With PET-MAD-S 1.6 (machine-learned potential), we obtain for Zr3TiO8 (I-42m) a volume per atom of 11.1 A^3/atom.